- H interstitial near the amorphous HfO2/amorphous Al2O3 interface, site in a-Al2O3 at 1.9 Å from interface no. 1, bound to 1 O in the +1 state and to 2 Al in the -1 state: HSE06 (remark: one site in one model; one charge is only metastable; the H stays a proton, with its electrons on the stack's own atoms; this method missed its lab check; includes rebonding) optical (vertical) transition level ε_opt(0→+1) with respect to the valence band maximum of amorphous HfO2 2.21 eV, ionic relaxation energy in charge state +1 after a vertical transition from charge state 0 3.25 eV, mass-weighted atomic displacement on charge capture or emission, ΔQ (+1/0) 12.8 amu^½ Å